Calculated properties

a-HfO₂/a-SiO₂ stack, Hf atom (bonded to 6 O at 1.92 to 2.58 Å; 2.2 Å from the defect's centre; 4.7 Å into the amorphous HfO2 from the other interface) at an O vacancy (charge +2; 5.5 Å into the amorphous HfO2 from the interface) in a stack by PBEsol ΔSCF on HSE06 geometries (remark: atoms' shifts narrowly missed their lab check; one small model of the interface; the frozen core made Hf's shifts 21% too large in test molecules) -> core-level Hf 4f binding-energy shift (relative to the mean line inside the amorphous HfO2 without the defect) 0.21 eV, initial-state part of the Hf 4f shift (relative to the mean line inside the amorphous HfO2 without the defect) 0.21 eV, final-state (screening) part of the Hf 4f shift (relative to the mean line inside the amorphous HfO2 without the defect) 0.00 eV
amorphous Ga2O3, O atom (neighbours Ga at 1.80 Å (which has 4 O), Ga at 1.84 Å (4 O), Ga at 2.10 Å (5 O); 2.5 Å from the defect) at an O vacancy (charge 0; the missing O was bonded to 4 Ga; nearest metals Ga at 1.2 Å, Ga at 1.7 Å, Ga at 2.2 Å, Ga at 2.5 Å and Ga at 3.5 Å), 1 eV broadening, energy scale calibrated to ZnO's measured peak by r²SCAN with half a core hole (remark: not checked against measurements; a learned potential made the glass) -> peak cross-section of the O K-edge absorption (1st of 4 peaks) 1.04 Mb, peak cross-section of the O K-edge absorption (2nd of 4 peaks) 0.89 Mb, peak cross-section of the O K-edge absorption (3rd of 4 peaks) 0.63 Mb, peak cross-section of the O K-edge absorption (4th of 4 peaks) 0.50 Mb
diamond cubic silicon, Mn_Si, 1 × 10^20 defects per cm^3, each with charge +1 and 2 unpaired electrons, no phonon scattering by free carriers by r²SCAN + T-matrix and Boltzmann transport (remark: this method missed its lab check on dopants that give free carriers; leaves out scattering by the defect's spin or reorientation) -> mean phonon-defect scattering rate (1 THz) 0.26 ns⁻¹, mean phonon-defect scattering rate (1.5 THz) 1.5 ns⁻¹, mean phonon-defect scattering rate (2 THz) 7.1 ns⁻¹, mean phonon-defect scattering rate (3 THz) 270 ns⁻¹, mean phonon-defect scattering rate (4 THz) 130 ns⁻¹, mean phonon-defect scattering rate (6 THz) 120 ns⁻¹
Bi_2 on hydroxylated m-HfO₂(1̄11) (2.3 terminal and 2.3 bridging OH groups per nm²), lowest-energy geometry found, no chemical reaction with the support by DFT-PBEsol (remark: the same calculation in r2SCAN+rVV10 missed its lab check) -> binding energy per atom against isolated adatoms (positive if bound) 1.19 eV, energy to detach one atom as an isolated adatom 2.39 eV, binding energy per atom against free atoms (positive if bound) 1.92 eV
zero-bias MIM junction of FE Hf₀.₅Zr₀.₅O₂(001) (Pca2_1) with Mo(110) on both sides, 8-cation-plane ordered-alloy film, bcc Mo electrodes strained to the film's in-plane lattice, abrupt monodomain model, P referenced to cubic fluorite, P pointing up (bottom to top), one O interstitial between cation planes 2 and 3 counted from the bottom, 1 per 79 Å², charge-neutral supercell, layers numbered from the interface P points away from by r²SCAN+rVV10 (remark: not checked against measurements) -> defect-induced band shift relative to the Fermi level in cation plane 7 -0.02 eV, defect-induced band shift relative to the Fermi level in cation plane 8 0.00 eV
amorphous In2O3 (in cells of 150 atoms) by DFT (r2SCAN) (remark: a learned potential made the glass) -> share of linked metal-oxygen polyhedra that share a corner 67 %, share of linked metal-oxygen polyhedra that share an edge 32 %, share of linked metal-oxygen polyhedra that share a face 1 %
freestanding (011)-oriented Hf₀.₅Zr₀.₅O₂ thin film 12 cation layers thick, cut from the ferroelectric orthorhombic Pca2_1 phase, P along c, Hf and Zr ordered on alternate planes, 1×2 in-plane supercell, transfer of 1 O²⁻ per 75 Å² from the negative side to the positive side by LDA on r²SCAN+rVV10 geometries (remark: not checked against measurements; the bare film is only metastable) -> energy change from the bare film (per pair of charges put on the faces, negative if favorable) -3.495 eV
W(CO)₆ adsorbate on a clean GaAs(110) substrate, coverage 0.74 × 10¹⁴ cm⁻², molecular state by RPBE-D3//r²SCAN+rVV10 (remark: the same calculation in r2SCAN+rVV10 missed its lab check) -> adsorption energy (negative if bound) -0.46 eV
aqueous cleavage of the Si-C bond of SiH-CH2 at a corner of the cage Si4(CH2)6, whose other corners bear H (a cluster model of SiC) by HF, reactants plus 3 explicit H2O, etchant conc. 1 M, direct non-adduct route by LC-ωPBE-D3(BJ)/SMD//B3LYP-D4 (remark: this method missed its lab check) -> Gibbs energy of the reactant complex relative to the separated reactants (25 °C) 25.6 kJ/mol, Gibbs energy of the first transition state relative to the separated reactants (2 H transfers, 25 °C) 178.4 kJ/mol, Gibbs energy of the intermediate relative to the separated reactants (with the bond whole, 25 °C) 176.7 kJ/mol, Gibbs energy of the second transition state relative to the separated reactants (Si-F forms and Si-C breaks, 25 °C) 193.6 kJ/mol, Gibbs energy of the product complex relative to the separated reactants (25 °C) -57.2 kJ/mol
amorphous phase of In-Ga-Zn-O with 1:1:2 cation stoichiometry, O atom (neighbours Zn at 1.92 Å (which has 4 O), Zn at 2.01 Å (3 O), Zn at 2.07 Å (4 O), Zn at 2.13 Å (4 O); 2.49 Å from the defect) at an O vacancy (charge 0; the missing O was bonded to 1 In and 3 Zn; nearest metals In at 1.6 Å, Zn at 1.8 Å, Zn at 2.3 Å, Zn at 2.4 Å and Ga at 3.6 Å) by r²SCAN with a full core hole (remark: such values missed their lab check; a learned potential made the glass) -> shift of the onset of the O K-edge absorption (relative to the same atom without the defect) -0.01 eV, shift of the centroid of the O K-edge absorption (relative to the same atom without the defect) -0.35 eV
c-boron nitride, Bᵢ, spin magnetic moments of 0 and 1 μB in charge states +1 and 0, respectively, metastable in charge state 0 by hybrid DFT (HSE06) (remark: such values missed their lab check) -> relaxation energy (charge +1, from the geometry of charge 0) 0.79 eV, Huang Rhys factor (charge +1, from the geometry of charge 0) 8.0, effective phonon energy (charge +1, along the +1/0 configuration coordinate) 90 meV, relaxation energy (charge 0, from the geometry of charge +1) 0.51 eV, Huang Rhys factor (charge 0, from the geometry of charge +1) 5.6, effective phonon energy (charge 0, along the +1/0 configuration coordinate) 78 meV
a-Ga-Zn-O (cation ratio Ga:Zn = 1:2), O atom (bonded to 4 Zn; 3.45 Å from the defect) at interstitial H (charge -1; as H on metal; nearest metals Ga at 1.6 Å, Zn at 2.9 Å, Zn at 3.1 Å, Ga at 3.2 Å and Zn at 3.4 Å) by HSE06 on r²SCAN geometries (remark: such values missed their lab check; a learned potential made the glass; usually not the lowest form at this charge) -> quadrupole coupling C_Q of ¹⁷O -1.49 MHz
NbAs (niobium arsenide) in No. 109, free-standing 0.68 nm thick (112) film, thickness: 6 atomic layers, termination: asymmetric (Nb on top), adsorbate: N (ordered, top side only), coverage: 3.2 atoms/nm² by DFT (r2SCAN) (remark: magnetic here, unlike the bulk, perhaps spuriously; functionals differ widely on its moments) -> density of states at the Fermi level (per atom of the conductor) 0.236 states/(eV atom)
IrAl in No. 221, randomly placed interstitial N atoms, 6.1 per 100 lattice sites, initial site selected by a machine-learning potential by LDA on PBEsol geometries (remark: the interstitials may not be on their most stable site; many interstitials left their starting site) -> density of states at the Fermi level 0.18 states/(eV atom)
adsorbed In 6-mer on O-modified W(110) (2×1 adlayer, θ = 1/2, threefold-coordinated sites), lowest-energy geometry found, no chemical reaction with the support by DFT-PBEsol (remark: the same calculation in r2SCAN+rVV10 missed its lab check; a larger cell may hold a lower, longer shape; the flat form isn't level) -> binding energy per atom against isolated adatoms (positive if bound) 0.02 eV, energy to detach one atom as an isolated adatom 0.10 eV, binding energy per atom against free atoms (positive if bound) 2.76 eV, energy to split into adsorbed clusters of 3 and 3 atoms -0.36 eV
Zn at the Σ5 (001) twist grain boundary in fcc Ir, substitutional at the most compressed Ir site, one solute per 0.74 nm² by DFT (r2SCAN) (remark: this method missed its lab check) -> segregation energy from a substitutional site in bulk Ir (negative if bound) -0.11 eV
NiGe in Pnma, MnP-type structure, axes b < a < c, in tension along [001], other stresses relaxed by DFT (r2SCAN) -> true tensile stress (at 8.1% tensile strain) 7.02 GPa, true tensile stress (at 8.5% tensile strain) 7.14 GPa, true tensile stress (at 8.8% tensile strain) 7.03 GPa, true tensile stress (at 9.1% tensile strain) 6.46 GPa, true tensile stress (at 9.4% tensile strain) 1.06 GPa, true tensile stress (at 10% tensile strain) 1.61 GPa
H-covered AlN(0001), neutral Sb atom on N's site, H on 75% of the outermost-layer atoms, 1.00 nm² cell by rev-vdW-DF2//r²SCAN+rVV10 (remark: r2SCAN+rVV10 missed its lab check; includes a rearrangement of the surface) -> segregation energy from the sixth atomic layer to the fourth atomic layer (negative if favourable) -0.89 eV
initially bare diamond(100), with symmetric dimers (2×1), after adsorbing 11.9 Cl per nm², reaction HCl(g) → Cl(surface) + 1/2 H2(g), 1.01 nm² cell by RPBE//r²SCAN+rVV10 (remark: r2SCAN+rVV10 missed its lab check on metals; r2SCAN+rVV10's magnetism here may be an artefact) -> mean reaction energy (from zero up to this coverage) 0.20 eV
single iridium adatom at the B-type step edge, with its triangular microfacet, on rhenium (0001) by DFT-PBEsol (remark: the same calculation in r2SCAN+rVV10 missed its lab check on barriers) -> hopping barrier on the upper terrace 0.645 eV, hopping barrier along the step's foot 0.830 eV, barrier for descending the step by a hop, from its upper edge 0.507 eV, Ehrlich-Schwoebel barrier by a hop (descent saddle less terrace saddle) -0.006 eV, barrier for descending the step by exchange, from its upper edge 0.556 eV, Ehrlich-Schwoebel barrier by exchange (descent saddle less terrace saddle) 0.044 eV
a-In-Ga-O (cation ratio In:Ga = 2:1), O atom (bonded to 4 In at 2.15 to 2.58 Å), no defects, quench #6 by HSE06 on r²SCAN geometries (remark: such values missed their lab check; a learned potential made the glass) -> quadrupole coupling C_Q of ¹⁷O 3.82 MHz
InGaZnO₄ in a low-density amorphous state at 5.24 g/cm³, O atom (bonded to 1 In, 1 Ga and 1 Zn; 2.89 Å from the defect) at an O vacancy holding two H (charge 0; as two H on metals; the missing O was bonded to 1 In, 1 Ga and 1 Zn; nearest metals Ga at 1.7 Å, Zn at 2.0 Å, In at 2.6 Å, Zn at 3.0 Å and In at 3.6 Å) by DFT (r2SCAN) (remark: not checked against measurements; a learned potential made the glass; includes a lasting rearrangement of the glass; with the core hole its sign may differ) -> initial-state O 1s binding-energy shift (relative to its element's mean in the defect-free film) -0.13 eV, initial-state O 1s binding-energy shift (relative to the same atom without the defect) -0.04 eV
the aqueous cleavage of the Si-H bond of Si(OSiH3)(SiH3)2-H (a cluster model of silicon's native oxide) by acid hydrolysis with H3O⁺, 3 further explicit waters, etchant at 1 mol/L, direct path with no adduct by ωB97M-V/C-PCM//B3LYP-D4 (remark: this method missed its lab check; a structure keeps a stray imaginary mode; probably too high, as the hydronium must stay beside the bond) -> Gibbs energy barrier at 25 °C (largest rise from the reactants or any minimum reached first) 133.4 kJ/mol, log10 of the Eyring rate per bond in s⁻¹ (25 °C, 1 mol/L of etchant) -10.6
gas-phase reaction SiCl₃I + HI → SiCl₂I₂ + HCl by transition-state theory with Eckart tunneling on r²SCAN-D4//ωB97X-D3(BJ) (remark: the same calculation in ωB97M-V missed its lab check on rates) -> log10 of the rate constant in cm³ molecule⁻¹ s⁻¹ (100 °C, high-pressure limit) -35.8, log10 of the rate constant in cm³ molecule⁻¹ s⁻¹ (200 °C, high-pressure limit) -31.0, log10 of the rate constant in cm³ molecule⁻¹ s⁻¹ (300 °C, high-pressure limit) -27.9, log10 of the rate constant in cm³ molecule⁻¹ s⁻¹ (400 °C, high-pressure limit) -25.6
gas-phase dissociative electron attachment e⁻ + NbEtF4 → NbF4 + C2H5⁻ by CCSD(T)//ωB97X-D3(BJ) (remark: not checked against measurements) -> thermochemical threshold energy at 0 K 2.50 eV
substitutional carbon (C_O) near the interface in an amorphous Al₂O₃-on-InGaZn₄O₇ stack, both layers amorphous, 0.3 Å from interface 1 on the amorphous Al₂O₃ side by HISS (remark: one site in one model; one charge is only metastable; the same calculation in HSE06 missed its lab check) -> transition level above valence band of amorphous InGaZn4O7 (0/-1) 3.64 eV
cleavage of SiH₂Cl₂* into SiH₂Cl* + Cl* on a TaSi₂(101̄2) slab terminated by Si and pre-covered by 3.9 N(CH₃)₂ per nm², 1.53 nm² of surface per periodic cell by rev-vdW-DF2 (remark: not checked against measurements; an adsorbed state may be short-lived; it may split as it lands; the layer rearranges into a higher form than its reference, and a lower one may exist) -> reaction energy (each species adsorbed separately) -0.41 eV
an O vacancy with added H near the interface of amorphous La2O3 on amorphous SiO2, 2.4 Å into the amorphous La2O3 from interface 1 by hybrid DFT (HSE06) (remark: one site in one model; a lower electronic state wasn't relaxed; a broken-symmetry spin state; includes a wider rearrangement of the stack; not checked against measurements) -> binding energy (positive if bound) relative to a free H atom (Fermi level at the CBM of amorphous La2O3) 3.22 eV
reaction Mo(CH2CHCH2)Cp(CO)2* → Mo(cyclo[CCHCHCHCH])(CH2CHCH2)(CO)2* + H* on Mo(110) precovered with 11.4 O per nm², 1.75 nm² of surface per periodic cell by RPBE//rev-vdW-DF2 (remark: the layer has a lower arrangement that the search missed; the layer rearranges into a higher form than its reference, and a lower one may exist; it binds differently on the clean surface) -> energy of the transition state less that on the clean surface, both relative to the gas 4.72 eV
aqueous reaction in which H₂O₂ combined with HCl oxidizes the silicon–silicon bond of SiH₂(OH)-SiH₃ (a molecular model of silicon), stepwise oxidation mechanism, with 3 additional explicit waters, etchant as a preformed complex at 1 M by B3LYP-D4/C-PCM (remark: this method missed its lab check) -> Gibbs energy rise at 25 °C (between the two points that set ωB97M-V's barrier) 81.8 kJ/mol
bare, unpassivated (101̄0) GaN, O atom (bonded to H and O, and to Ga of the surface) of intact adsorbed H2O2, coverage 1.01 × 10¹⁴ cm⁻² by r²SCAN on r²SCAN+rVV10 geometries (remark: at best metastable, as a reacted form is lower) -> Bader charge of O (ground state) -0.74 e
Si(001)/SiO₂/Hf₀.₅Zr₀.₅O₂ stack, Si atom (bonded to 4 O at 1.59 to 1.77 Å; 2.9 Å from the defect's centre; 1.5 Å into the amorphous SiO2 from the Si/SiO2 interface at the channel's lower face) at an O vacancy (charge +2; 2.3 Å into the amorphous SiO2 from the SiO2/Hf0.5Zr0.5O2 interface nearest the channel's lower face) in a stack by PBEsol ΔSCF on HSE06 geometries (remark: atoms' shifts narrowly missed their lab check; one small model of the interface; includes a wider rearrangement of the stack; atoms move off their sites; the frozen core made Si's shifts 12% too large in test molecules) -> core-level Si 2p binding-energy shift (relative to the same atom without the defect) 0.44 eV, initial-state part of the Si 2p shift (relative to the same atom without the defect) 0.69 eV, final-state (screening) part of the Si 2p shift (relative to the same atom without the defect) -0.25 eV